Computed values

r²SCAN+rVV10 gives intermetallic Ba3Ag2 (space group I4/mmm) an unscreened free-carrier plasma energy ħω_p of 3.37 eV, a smallest eigenvalue of the unscreened plasma frequency tensor of 3.23 eV, a lowest volume plasmon energy E_p of 6.84 eV, a −Re(ε)/Im(ε) at a wavelength of 633 nm of 0.15, a solar absorptance of an opaque sample of 48 % and a visible transmittance T_vis at a film thickness of 10 nm of 51 %.
r²SCAN predicts that TaPtSi (tantalum platinum silicide) (space group P-62m) has an unscreened free-carrier plasma energy ħω_p of 2.60 eV, a smallest eigenvalue of the unscreened plasma frequency tensor of 2.44 eV, a lowest volume plasmon energy E_p of 22.52 eV, a solar absorptance of an opaque sample of 49 %, a visible transmittance T_vis at a film thickness of 10 nm of 26 % and a hyperbolic spectral bandwidth Δ(ħω) of 0.00 eV.
r²SCAN gives LaScAgAl (space group F-43m) an unscreened free-carrier plasma energy ħω_p of 2.59 eV, a lowest volume plasmon energy E_p of 4.82 eV, an optical transparency window width ΔE above the plasmon of 0.00 eV, a −Re(ε)/Im(ε) at a wavelength of 633 nm of 0.10, a solar absorptance of an opaque sample of 46 % and a visible transmittance T_vis at a film thickness of 10 nm of 34 %.
r²SCAN gives intermetallic CeNi (space group Cmcm) an unscreened free-carrier plasma energy ħω_p of 3.92 eV, a smallest eigenvalue of the unscreened plasma frequency tensor of 3.24 eV, a lowest volume plasmon energy E_p of 13.02 eV, a −Re(ε)/Im(ε) at a wavelength of 633 nm of 0.05, a solar absorptance of an opaque sample of 41 % and a visible transmittance T_vis at a film thickness of 10 nm of 20 %.
r²SCAN predicts that Sr2TiRh4As3 (space group P-4m2) has an unscreened free-carrier plasma energy ħω_p of 2.51 eV, a smallest eigenvalue of the unscreened plasma frequency tensor of 1.87 eV, a lowest volume plasmon energy E_p of 14.86 eV, a solar absorptance of an opaque sample of 50 %, a visible transmittance T_vis at a film thickness of 10 nm of 28 % and a hyperbolic spectral bandwidth Δ(ħω) of 0.00 eV.
r²SCAN predicts that intermetallic Y3RuCu (space group Pmmn) has an unscreened free-carrier plasma energy ħω_p of 2.90 eV, a smallest eigenvalue of the unscreened plasma frequency tensor of 2.60 eV, a lowest volume plasmon energy E_p of 11.21 eV, a −Re(ε)/Im(ε) at a wavelength of 633 nm of 0.01, a solar absorptance of an opaque sample of 41 % and a visible transmittance T_vis at a film thickness of 10 nm of 23 %.
r²SCAN gives intermetallic YHfGa6 (space group P4/mmm) an unscreened free-carrier plasma energy ħω_p of 5.96 eV, a lowest volume plasmon energy E_p of 14.48 eV, a −Re(ε)/Im(ε) at a wavelength of 633 nm of 0.22, a solar absorptance of an opaque sample of 29 %, a visible transmittance T_vis at a film thickness of 10 nm of 15 % and a hyperbolic spectral bandwidth Δ(ħω) of 0.00 eV.
r²SCAN predicts that Mg3IrAl3Si2 (space group P-62m) has an unscreened free-carrier plasma energy ħω_p of 5.27 eV, a smallest eigenvalue of the unscreened plasma frequency tensor of 5.15 eV, a lowest volume plasmon energy E_p of 16.59 eV, a solar absorptance of an opaque sample of 45 %, a visible transmittance T_vis at a film thickness of 10 nm of 20 % and a hyperbolic spectral bandwidth Δ(ħω) of 0.00 eV.
r²SCAN predicts that CuPtSe4 (copper platinum selenide) (space group P2/m) has an unscreened free-carrier plasma energy ħω_p of 3.21 eV, a smallest eigenvalue of the unscreened plasma frequency tensor of 2.27 eV, a lowest volume plasmon energy E_p of 20.32 eV, a solar absorptance of an opaque sample of 48 %, a visible transmittance T_vis at a film thickness of 10 nm of 27 % and a hyperbolic spectral bandwidth Δ(ħω) of 0.12 eV.
r²SCAN gives intermetallic BaSr2Au4 (space group Immm) an unscreened free-carrier plasma energy ħω_p of 3.60 eV, a smallest eigenvalue of the unscreened plasma frequency tensor of 3.22 eV, a lowest volume plasmon energy E_p of 7.43 eV, a −Re(ε)/Im(ε) at a wavelength of 633 nm of 0.17, a solar absorptance of an opaque sample of 49 % and a visible transmittance T_vis at a film thickness of 10 nm of 36 %.
r²SCAN predicts that Ni2In2Ga (space group Immm) has an unscreened free-carrier plasma energy ħω_p of 6.53 eV, a smallest eigenvalue of the unscreened plasma frequency tensor of 5.44 eV, a lowest volume plasmon energy E_p of 13.64 eV, a −Re(ε)/Im(ε) at a wavelength of 633 nm of 0.04, a solar absorptance of an opaque sample of 40 % and a visible transmittance T_vis at a film thickness of 10 nm of 29 %.
r²SCAN gives RhLaGeSi (space group P2_1/m) an unscreened free-carrier plasma energy ħω_p of 2.78 eV, a lowest volume plasmon energy E_p of 15.56 eV, a solar absorptance of an opaque sample of 49 %, a visible transmittance T_vis at a film thickness of 10 nm of 28 %, a hyperbolic spectral bandwidth Δ(ħω) of 0.00 eV and an average interband contribution to Im(ε) in the 800–2500 nm range of 27.
r²SCAN predicts that intermetallic Ti2AuAl3 (space group P6_3/mmc) has an unscreened free-carrier plasma energy ħω_p of 2.91 eV, a smallest eigenvalue of the unscreened plasma frequency tensor of 2.32 eV, a lowest volume plasmon energy E_p of 17.67 eV, a solar absorptance of an opaque sample of 45 %, a visible transmittance T_vis at a film thickness of 10 nm of 24 % and a hyperbolic spectral bandwidth Δ(ħω) of 0.00 eV.
r²SCAN gives LaIr4Se8 (lanthanum iridium selenide) (space group R-3m) an unscreened free-carrier plasma energy ħω_p of 1.62 eV, a smallest eigenvalue of the unscreened plasma frequency tensor of 1.30 eV, a lowest volume plasmon energy E_p of 0.87 eV, an optical transparency window width ΔE above the plasmon of 0.00 eV, a solar absorptance of an opaque sample of 66 % and a visible transmittance T_vis at a film thickness of 10 nm of 35 %.
r²SCAN predicts that AgAu4Zn10 (space group R-3m) has an unscreened free-carrier plasma energy ħω_p of 8.24 eV, a smallest eigenvalue of the unscreened plasma frequency tensor of 7.33 eV, a lowest volume plasmon energy E_p of 9.12 eV, a −Re(ε)/Im(ε) at a wavelength of 633 nm of 2.4, a solar absorptance of an opaque sample of 17 % and a visible transmittance T_vis at a film thickness of 10 nm of 36 %.
r²SCAN predicts that La2RuIr3 (space group P63/mmc) has an unscreened free-carrier plasma energy ħω_p of 3.28 eV, a smallest eigenvalue of the unscreened plasma frequency tensor of 2.46 eV, a lowest volume plasmon energy E_p of 11.80 eV, a −Re(ε)/Im(ε) at a wavelength of 633 nm of 0.09, a solar absorptance of an opaque sample of 37 % and a visible transmittance T_vis at a film thickness of 10 nm of 15 %.
r²SCAN gives intermetallic La2Pt3AgGa4 (space group P-4m2) an unscreened free-carrier plasma energy ħω_p of 4.25 eV, a smallest eigenvalue of the unscreened plasma frequency tensor of 2.59 eV, a lowest volume plasmon energy E_p of 13.22 eV, a −Re(ε)/Im(ε) at a wavelength of 633 nm of 0.57, a solar absorptance of an opaque sample of 37 % and a visible transmittance T_vis at a film thickness of 10 nm of 34 %.
r²SCAN predicts that intermetallic Y2RuZn (space group P4/mmm) has an unscreened free-carrier plasma energy ħω_p of 5.22 eV, a lowest volume plasmon energy E_p of 13.03 eV, a solar absorptance of an opaque sample of 44 %, a visible transmittance T_vis at a film thickness of 10 nm of 29 %, a hyperbolic spectral bandwidth Δ(ħω) of 0.00 eV and an average interband contribution to Im(ε) in the 800–2500 nm range of 17.
r²SCAN gives intermetallic Sc2Cu5Al5 (space group Pmmm) an unscreened free-carrier plasma energy ħω_p of 4.69 eV, a smallest eigenvalue of the unscreened plasma frequency tensor of 4.45 eV, a lowest volume plasmon energy E_p of 15.43 eV, a solar absorptance of an opaque sample of 43 %, a visible transmittance T_vis at a film thickness of 10 nm of 23 % and a hyperbolic spectral bandwidth Δ(ħω) of 0.00 eV.
r²SCAN gives Zr3GaAl3 (space group C2/m) an unscreened free-carrier plasma energy ħω_p of 2.68 eV, a smallest eigenvalue of the unscreened plasma frequency tensor of 2.51 eV, a lowest volume plasmon energy E_p of 15.83 eV, a solar absorptance of an opaque sample of 47 %, a visible transmittance T_vis at a film thickness of 10 nm of 27 % and a hyperbolic spectral bandwidth Δ(ħω) of 0.00 eV.
r²SCAN predicts that triiron silicide (Fe3Si) (space group Immm) has an unscreened free-carrier plasma energy ħω_p of 5.48 eV, a smallest eigenvalue of the unscreened plasma frequency tensor of 5.14 eV, a lowest volume plasmon energy E_p of 19.74 eV, a −Re(ε)/Im(ε) at a wavelength of 633 nm of 0.12, a solar absorptance of an opaque sample of 39 % and a visible transmittance T_vis at a film thickness of 10 nm of 24 %.
r²SCAN predicts that intermetallic La3Mg2Ga9 (space group Immm) has an unscreened free-carrier plasma energy ħω_p of 3.18 eV, a smallest eigenvalue of the unscreened plasma frequency tensor of 2.65 eV, a lowest volume plasmon energy E_p of 13.31 eV, a −Re(ε)/Im(ε) at a wavelength of 633 nm of 0.03, a solar absorptance of an opaque sample of 37 % and a visible transmittance T_vis at a film thickness of 10 nm of 16 %.
r²SCAN predicts that intermetallic Pd6AuBi2 (space group C2/m) has an unscreened free-carrier plasma energy ħω_p of 4.48 eV, a smallest eigenvalue of the unscreened plasma frequency tensor of 3.75 eV, a −Re(ε)/Im(ε) at a wavelength of 633 nm of 0.24, a solar absorptance of an opaque sample of 38 %, a visible transmittance T_vis at a film thickness of 10 nm of 25 % and a hyperbolic spectral bandwidth Δ(ħω) of 0.00 eV.
r²SCAN predicts that Nb6C2N (space group P-3m1) has an unscreened free-carrier plasma energy ħω_p of 2.38 eV, a smallest eigenvalue of the unscreened plasma frequency tensor of 1.94 eV, a lowest volume plasmon energy E_p of 20.88 eV, a solar absorptance of an opaque sample of 42 %, a visible transmittance T_vis at a film thickness of 10 nm of 19 % and a hyperbolic spectral bandwidth Δ(ħω) of 0.00 eV.
r²SCAN predicts that SrNi5As3 (space group Cmcm) has an unscreened free-carrier plasma energy ħω_p of 2.59 eV, a smallest eigenvalue of the unscreened plasma frequency tensor of 2.15 eV, a lowest volume plasmon energy E_p of 17.15 eV, a −Re(ε)/Im(ε) at a wavelength of 633 nm of 0.31, a solar absorptance of an opaque sample of 43 % and a visible transmittance T_vis at a film thickness of 10 nm of 33 %.
r²SCAN gives intermetallic ZrTiMn (space group Imma) an unscreened free-carrier plasma energy ħω_p of 2.41 eV, a smallest eigenvalue of the unscreened plasma frequency tensor of 2.11 eV, a lowest volume plasmon energy E_p of 8.59 eV, a solar absorptance of an opaque sample of 42 %, a visible transmittance T_vis at a film thickness of 10 nm of 21 % and a hyperbolic spectral bandwidth Δ(ħω) of 0.00 eV.
r²SCAN gives intermetallic CuAl (space group P6/mmm) an unscreened free-carrier plasma energy ħω_p of 6.44 eV, a smallest eigenvalue of the unscreened plasma frequency tensor of 5.82 eV, a lowest volume plasmon energy E_p of 15.15 eV, a −Re(ε)/Im(ε) at a wavelength of 633 nm of 0.71, a solar absorptance of an opaque sample of 32 % and a visible transmittance T_vis at a film thickness of 10 nm of 30 %.
r²SCAN predicts that intermetallic Ir6Zn5Sn (space group Immm) has an unscreened free-carrier plasma energy ħω_p of 6.40 eV, a smallest eigenvalue of the unscreened plasma frequency tensor of 6.09 eV, a lowest volume plasmon energy E_p of 19.60 eV, a solar absorptance of an opaque sample of 38 %, a visible transmittance T_vis at a film thickness of 10 nm of 31 % and a hyperbolic spectral bandwidth Δ(ħω) of 0.00 eV.
r²SCAN predicts that Na3Cd4F12 (sodium cadmium fluoride) (space group Im-3) has an unscreened free-carrier plasma energy ħω_p of 1.62 eV, a lowest volume plasmon energy E_p of 1.08 eV, an optical transparency window width ΔE above the plasmon of 0.33 eV, a solar absorptance of an opaque sample of 85 %, a visible transmittance T_vis at a film thickness of 10 nm of 97 % and an average interband contribution to Im(ε) in the 800–2500 nm range of 0.44.
r²SCAN predicts that Sc6Ge2AsSe3 (space group C2/m) has an unscreened free-carrier plasma energy ħω_p of 3.25 eV, a smallest eigenvalue of the unscreened plasma frequency tensor of 3.10 eV, a lowest volume plasmon energy E_p of 17.60 eV, a solar absorptance of an opaque sample of 59 %, a visible transmittance T_vis at a film thickness of 10 nm of 37 % and a hyperbolic spectral bandwidth Δ(ħω) of 0.00 eV.
r²SCAN gives intermetallic Ba2PdSn2 (space group C2/m) an unscreened free-carrier plasma energy ħω_p of 2.12 eV, a smallest eigenvalue of the unscreened plasma frequency tensor of 1.01 eV, a lowest volume plasmon energy E_p of 10.70 eV, a solar absorptance of an opaque sample of 54 %, a visible transmittance T_vis at a film thickness of 10 nm of 33 % and a hyperbolic spectral bandwidth Δ(ħω) of 0.17 eV.
r²SCAN predicts that intermetallic V7Ga (space group I4/mmm) has an unscreened free-carrier plasma energy ħω_p of 3.01 eV, a smallest eigenvalue of the unscreened plasma frequency tensor of 2.36 eV, a lowest volume plasmon energy E_p of 20.06 eV, a −Re(ε)/Im(ε) at a wavelength of 633 nm of 0.00, a solar absorptance of an opaque sample of 39 % and a visible transmittance T_vis at a film thickness of 10 nm of 22 %.